| crystal | symmetry | functional | shear modulus (Hill average) [GPa] | Young's modulus (Hill average) [GPa] | elastic constant C11 [GPa] | elastic constant C12 [GPa] | elastic constant C13 [GPa] | elastic constant C33 [GPa] |
|---|---|---|---|---|---|---|---|---|
| HgCdSeTe | R3m, No. 160 | SevenNet-l3i5+D3(BJ) (machine-learned potential) | 10.04 | 27.86 | 59.57 | 34.86 | 30.02 | 61.23 |